| Compound | Symmetry | System | Theory | Result | observed |
|---|---|---|---|---|---|
| ordered Sn0.125Si0.875 | P-43m, no. 215 | (001) biaxial strain, ε = +0.5% | GGA-PBE | density 2.945 g/cm³; mean distance to the nearest neighbour 2.417 Å; shortest distance from Sn to its first shell of neighbours 2.551 Å; longest distance from Sn to its first shell of neighbours 2.551 Å; strain normal to the (001) plane -0.385 % | - |
| PbAl4 | R-3m, no. 166 | - | GGA-PBE | density 5.078 g/cm³; mean distance to the nearest neighbour 2.875 Å; lattice constant a 3.149 Å; lattice constant c 36.00 Å; mean distance from the Pb site to its 12 nearest neighbours 3.241 Å | - |
| B2 TiOs | Pm-3m, no. 221 | - | GGA-PBE | density 13.36 g/cm³; mean distance to the nearest neighbour 2.679 Å; lattice constant a 3.093 Å; mean distance from the Os site to its 8 nearest neighbours 2.679 Å | a = 3.081 Å (B2) |
| Si3C5 | P-43m, no. 215 | - | GGA-PBE | density 3.230 g/cm³; mean distance to the nearest neighbour 1.746 Å; lattice constant a 4.202 Å; mean distance from the C site to its 4 nearest neighbours 1.793 Å | - |
| Fe3AlH | Pm-3m, no. 221 | - | GGA-PBEsol | density 6.753 g/cm³; mean distance to the nearest neighbour 1.969 Å; lattice constant a 3.636 Å; mean distance from the H site to its 6 nearest neighbours 1.818 Å | - |
| Cs2RbTaS8 | I-42m, no. 121 | - | DFT-LDA | density 4.116 g/cm³; mean distance to the nearest neighbour 2.395 Å; lattice constant a 8.390 Å; lattice constant c 9.041 Å; mean distance from the S site to its first shell of neighbours 2.075 Å | - |
| B2 WMo | Pm-3m | started as P4/mmm | GGA-PBEsol | density 15.00 g/cm³; mean distance to the nearest neighbour 2.720 Å; lattice constant a 3.141 Å; shortest distance from W to another atom 2.720 Å | - |
| cubic perovskite cesium cadmium trichloride | - | (001) biaxial strain, ε = +3% | GGA-PBE | density 3.720 g/cm³; mean distance to the nearest neighbour 2.898 Å; shortest distance from Cl to its first shell of neighbours 2.610 Å; longest distance from Cl to its first shell of neighbours 2.742 Å; strain normal to the (001) plane -1.973 % | unstrained CsCdCl3 (P63/mmc): density 3.96 g/cm³ (single crystal, measured density) |
| Pb2MgMoO6 | C2/m | - | GGA-PBE | density 8.090 g/cm³; mean distance to the nearest neighbour 2.086 Å; lattice constant a 9.773 Å; lattice constant b 5.676 Å; lattice constant c 5.729 Å; β of the conventional cell 125.5 ° | - |
| Ga4TeSeS2 | P3m1 | - | PBE+D3(BJ) | density 4.729 g/cm³; mean distance to the nearest neighbour 2.440 Å; lattice constant a 3.766 Å; lattice constant c 15.71 Å; mean distance from the Ga site to its 4 nearest neighbours 2.460 Å | - |
| Be3ZnSSe3 | R3m, no. 160 | - | GGA-PBE | density 4.158 g/cm³; mean distance to the nearest neighbour 2.220 Å; lattice constant a 7.411 Å; lattice constant c 9.102 Å; mean distance from the Be site to its 4 nearest neighbours 2.235 Å | - |
| NaAgCr2F8 | Immm, no. 71 | - | GGA-PBEsol | density 3.931 g/cm³; mean distance to the nearest neighbour 1.965 Å; lattice constant a 6.096 Å; lattice constant b 7.119 Å; lattice constant c 7.529 Å; mean distance from the Ag site to its 4 nearest neighbours 2.305 Å | - |
| C3Si | P-4m2 | - | GGA-PBEsol | density 3.350 g/cm³; mean distance to the nearest neighbour 1.686 Å; lattice constant a 2.785 Å; lattice constant c 4.099 Å; mean distance from the C site to its 4 nearest neighbours 1.702 Å | - |
| CoBr2 | P-3m1 | spins alternating (10-11) planes | rev-vdW-DF2 | density 5.196 g/cm³; mean distance to the nearest neighbour 2.541 Å | CoBr2 (C6, P-3m1): density 4.849 g/cm³ |
| CSi4 | R-3m, no. 166 | - | GGA-PBEsol | density 2.624 g/cm³; mean distance to the nearest neighbour 2.082 Å; lattice constant a 3.491 Å; lattice constant c 44.73 Å; mean distance from the C site to its 4 nearest neighbours 2.043 Å | - |
| gallium(III) antimonide | Pmmn, no. 59 | - | GGA-PBE | density 6.572 g/cm³; mean distance to the nearest neighbour 2.886 Å; lattice constant a 4.064 Å; lattice constant c 4.173 Å; mean distance from the Ga site to its 6 nearest neighbours 2.920 Å | GaSb (F-43m): density 5.6137 g/cm³ (single crystal, 298 K) |
| dipotassium sulfide | Fm-3m, no. 225 | - | GGA-PBE | density 1.759 g/cm³; mean distance to the nearest neighbour 3.234 Å; lattice constant a 7.468 Å; mean distance from the S site to its 8 nearest neighbours 3.234 Å | density 1.805 g/cm³ (C1 (antifluorite)), a = 7.39 Å (fluorite, X-ray diffraction) |
| SbTaBr8 | P2/m | - | PBE+D3(BJ) | density 4.982 g/cm³; mean distance to the nearest neighbour 2.563 Å; lattice constant a 6.161 Å; lattice constant b 7.597 Å; lattice constant c 6.719 Å; β of the conventional cell 93.36 ° | - |
| AsVSe4 | P-6m2, no. 187 | - | PBE+D3(BJ) | density 5.854 g/cm³; mean distance to the nearest neighbour 2.575 Å; lattice constant a 3.355 Å; lattice constant c 12.85 Å; mean distance from the As site to its 6 nearest neighbours 2.648 Å | - |
| CoRuAl | F-43m, no. 216 | - | GGA-PBEsol | density 6.879 g/cm³; mean distance to the nearest neighbour 2.447 Å; lattice constant a 5.652 Å; mean distance from the Ru site to its 8 nearest neighbours 2.447 Å | - |
| LuNbC2 | R-3m, no. 166 | - | GGA-PBEsol | density 9.859 g/cm³; mean distance to the nearest neighbour 2.273 Å; lattice constant a 3.236 Å; mean distance from the Lu site to its 6 nearest neighbours 2.384 Å | - |
| ordered Zr0.25Hf0.75O2 | Pmm2, no. 25 | - | GGA-PBE | density 4.970 g/cm³; mean distance to the nearest neighbour 1.992 Å; lattice constant a 4.012 Å; lattice constant b 6.473 Å; lattice constant c 9.711 Å; mean distance from the Hf site to its 5 nearest neighbours 2.033 Å | - |
| GeHfO4 | P312, no. 149 | - | r2SCAN meta-GGA | density 3.477 g/cm³; mean distance to the nearest neighbour 1.780 Å; lattice constant a 5.987 Å; lattice constant c 9.698 Å; mean distance from the Hf site to its 4 nearest neighbours 1.926 Å | - |
| MgAg2Al | Fm-3m | - | GGA-PBE | density 6.394 g/cm³; mean distance to the nearest neighbour 2.824 Å; lattice constant a 6.522 Å; mean distance from the Al site to its 8 nearest neighbours 2.824 Å | - |